First-principles data

* gas-phase reaction MoF4Cl → MoF3Cl + F: PBE0-D3(BJ) Mo-F distance to the leaving ligand in the reactant 1.867 Å, total Wiberg-Mayer bond order to the leaving ligand 0.75, relaxed force constant of the bond that breaks 422 N/m, Bader charge on the leaving ligand in the reactant -0.62 e, electronic dissociation energy to unrelaxed fragments 440 kJ/mol
* gas-phase reaction MoOF4 → MoOF3 + F: PBE0-D3(BJ) Mo-F distance to the leaving ligand in the reactant 1.833 Å, total Wiberg-Mayer bond order to the leaving ligand 0.76, relaxed force constant of the bond that breaks 451 N/m, Bader charge on the leaving ligand in the reactant -0.59 e, electronic dissociation energy to unrelaxed fragments 498 kJ/mol